Simulation summary

crystal & system & functional & remark & result \\
\hline
W6 cluster on W(110) & lowest form found, unreacted with the surface & r2SCAN+rVV10 & this method missed its lab check & −E_form per atom of the adsorbed cluster, relative to isolated adatoms (positive = stable) 0.53 eV; energy to remove one atom from the cluster as an isolated adatom 1.06 eV; formation energy per atom with respect to bulk metal 0.92 eV; Eb/n relative to isolated gas-phase atoms (positive = bound) 7.43 eV; energy to split into supported clusters of 4 and 2 atoms 1.25 eV; energy to split into supported clusters of 3 and 3 atoms 1.85 eV \\
the reactant complex of the gas-phase abstraction Al(C2H5)3 + OH → Al(CH3CH)(C2H5)2 + H2O & doublet & ωB97X-D3(BJ) & - & distance between the C and H atoms whose bond is broken in the reaction 1.10 Å; C–H Mayer BO (bond cleaved in the reaction) 0.93; O–H distance (bond formed in the reaction) 3.04 Å; Mayer bond index of the O-H bond that the reaction creates 0.00 \\